clean Ta(110), ordered monolayer of the alcohol C8H18O (R-OH → RO* + ½ H2, R = octyl), coverage 5.21 molecules nm⁻², 2 per surface cell / rev-vdW-DF2 / number of tail bonds in the gauche conformation 0 per cell / average number of bonds formed with the substrate 3 per molecule / mean O_ads–Ta_surf bond length 2.23 Å
elementary step Al(CH3CH(CH2)CH3)(C5H5)* -> Al(CH3CH(CH2)CH3)* + C5H5* over Al-terminated Ni2Al3(10-11) / optB88-vdW//rev-vdW-DF2 (remark: the same calculation in rev-vdW-DF2 missed its lab check; no saddle, as the path falls straight to the products) / maximum energy along the proposed reaction path, relative to the adsorbed reactant 0.20 eV
TiN (titanium nitride) [Fm-3m, no. 225], close-packed A-type ledge, whose riser is a square microfacet, on the (111) face (titanium termination), monolayer-high step from the (112) vicinal, 6.9 Å wide terraces, unreconstructed, second-lowest-energy termination (PBEsol, μ midway between pure-element limits), nitrogen-rich by 0.33 atoms per period vs crystal and terraces, least-coordinated Ti has 3 neighbours / GGA-PBEsol / E_step(unrelaxed) − E_step(relaxed) per step period 246 meV / number of missing neighbors within 2.53 Å per step period, in excess of those of the terraces 0.00 / repeat distance along the step 2.98 Å / step height 2.43 Å
polar orthorhombic (Pca21) Hf0.5Zr0.5O2 with Sc on 9.38% of the cation sites and P on 9.38% of the cation sites, stress-free, one quasi-random Hf13Zr13Sc3P3O64 cell / r²SCAN / orientationally averaged static dielectric constant, clamped cell 24.2 / εaa(0) at fixed strain, a being the long axis 19.9 / κ along b (static, fixed strain) 25.9 / εcc(0) at fixed strain, c being the polar axis 26.6
MgO [Fm-3m], Ga on Mg's site next to interstitial H, charge -1, spin 1/2, about C3v symmetry, nucleus: Mg with 1 H at 1.84 Å and 6 O at 2.11 to 2.25 Å, 2.88 Å from the atom with the most spin, mean of 3 alike / r²SCAN on HSE06 geometries (remark: this charge is never the stable one) / ²⁵Mg nuclear quadrupole coupling constant -3.61 MHz / Voronoi spin population of the atom 0.004 electrons
NiAl (nickel monoaluminide) [Pm-3m, no. 221], complex of substitutional Cl_Ni with off-centre O_Ni, structure type: CsCl, supercell size: 108 sites / RPBE on rescaled r²SCAN geometries (remark: not checked against measurements; may include binding to the vacancy beside O; the two sharing one site, which wasn't tried, may be lower; the interaction reaches far, so further shells and periodic images may matter) / Eb of the most stable configuration found (Eb > 0 for attraction) 0.571 eV
sulfur impurity diffusion along the Σ7 [-111](321) STGB of FCC rhodium / RPBE (remark: the same calculation in r2SCAN missed its lab check) / diffusion activation energy along [-111], including any defect formation 1.27 eV / diffusion activation energy along [1-45], including any defect formation 1.72 eV / activation energy in the easiest direction minus the bulk value -0.80 eV / activation energy in the easiest direction minus the bulk value, plus the segregation energy -2.22 eV
reaction MoH2Cp2* → MoH2(cyclo[CCHCHCHCH])(Cp)* + H* on Mo(321) precovered with 10.8 NH per nm², surface cell area 1.67 nm² / RPBE//rev-vdW-DF2 (remark: it binds differently on the clean surface) / ΔETS relative to the clean surface (gas-phase reference for both) 4.57 eV
hydroxylated α-cristobalite SiO2(101) (single silanols, 4.9 OH/nm²), reaction O-TaCl2(OH)2* + H2O → O-TaCl(OH)3* + HCl (co-reactant's ligand exchange; following O-H* + TaCl5 → O-TaCl4* + HCl and then O-TaCl4* + H2O → O-TaCl3(OH)* + HCl and then O-TaCl3(OH)* + H2O → O-TaCl2(OH)2* + HCl; the grafted Ta is bonded to one O and one OH of the surface), 1.63 nm² supercell / RPBE//r²SCAN+rVV10 (remark: not checked against measurements) / reactant Ead (negative for exothermic adsorption) -0.34 eV / reaction energy after byproduct desorption, relative to the separated reactants 0.30 eV / overall reaction energy at the most favourable site found (isolated reactants → isolated products) 0.12 eV / energy of the adsorbed products relative to the separated reactants, prior to desorption 0.13 eV / ΔE_des (gaseous product) 0.17 eV
bilayer of ZrSSe (S-Zr-Se from the bottom) in AbC AbC stacking, anion positions in capital letters, lowest atomic plane first / r²SCAN+rVV10 (remark: not checked against measurements) / dipole potential step (upper vacuum relative to lower vacuum) -114.5 mV / interlayer charge transfer (electrons moved from the lower to the upper layer) -0.28 ×10¹² cm⁻²
amorphous InZnO_x (In/Zn = 5/1), Zn atom (bonded to 4 O at 1.92 to 2.06 Å), defect-free quenched configuration #6 / LAK on r²SCAN geometries (remark: such values missed their lab check; a learned potential made the glass) / ⁶⁷Zn quadrupolar coupling constant C_Q -22.5 MHz
wurtzite AlN with Dy on 25% of the cation sites, stress-free, one quasi-random Al36Dy12N48 cell, uniform polarization reversal through the layered hexagonal structure / DFT-LDA (remark: not checked against measurements) / ferroelectric switching barrier 206.5 meV per formula unit / ΔE(reversed − initial), same dopant site occupancy 10.0 meV per formula unit / Ps = ΔP/2 along the c axis 114.3 μC/cm²